[In(C3H4N2)3(H2O)3]³⁺ complex in water, octahedral, singlet, ligand bound by 3 ring N, protonated at ring N ×3; ligand, in any protonation state: imidazole by ωB97M-V/SMD//B3LYP-D4 with no outer waters => In partial atomic charge (IAO) 1.55 e, mean intrinsic atomic orbital charge per imidazole ligand 0.31 e, ⟨q_IAO⟩ of the H₂O ligands 0.18 e, maximum hydrogen IAO charge 0.441 e